Calculated properties

radium thorium nitride RaThN2 (No. 194), temperature: 300 | PBEsol | share of the heat-carrying phonons' scattering that is by four-phonon collisions at 300 K by the Boltzmann equation in PBEsol: 9 % | free path beyond which half of the heat is carried at 300 K by the Boltzmann equation in PBEsol: 9.7 nm
cerium thorium oxide CeThO4 (No. 141), temperature: 300 | PBEsol | share of the heat-carrying phonons' scattering that is by four-phonon collisions at 300 K by the Boltzmann equation in PBEsol: 4 % | free path beyond which half of the heat is carried at 300 K by the Boltzmann equation in PBEsol: 28.4 nm
NaSbTeO6 (P312), temperature: 300 | PBEsol | share of the heat-carrying phonons' scattering that is by four-phonon collisions at 300 K by the Boltzmann equation in PBEsol: 14 % | free path beyond which half of the heat is carried at 300 K by the Boltzmann equation in PBEsol: 40.4 nm
scandium tantalate (No. 119), temperature: 300 | PBEsol | share of the heat-carrying phonons' scattering that is by four-phonon collisions at 300 K by the Boltzmann equation in PBEsol: 10 % | free path beyond which half of the heat is carried at 300 K by the Boltzmann equation in PBEsol: 31.2 nm
LaSeBr (No. 62), temperature: 300 | PBEsol | share of the heat-carrying phonons' scattering that is by four-phonon collisions at 300 K by the Boltzmann equation in PBEsol: 22 % | free path beyond which half of the heat is carried at 300 K by the Boltzmann equation in PBEsol: 1.5 nm
aluminum rhodium oxide AlRhO3 (No. 194), temperature: 300, grain: 20 | PBEsol | share of the heat-carrying phonons' scattering that is by four-phonon collisions at 300 K by the Boltzmann equation in PBEsol: 2 % | free path beyond which half of the heat is carried at 300 K by the Boltzmann equation in PBEsol: 112.3 nm